Simulation summary

| compound | space group | theory | result |
|---|---|---|---|
| Na$_{6}$BiSbO$_{8}$ | P2, No. 3 | DFT-LDA | computed lowest direct band-gap energy E$_{dir}$ 1.334 eV |
| Ni$_{7}$Zn$_{3}$Ga$_{4}$ | R3, No. 146 | DFT (PBE) | computed band gap on the k-point mesh, which may exceed the true gap (0 if below 0.1 eV) 0.00 eV |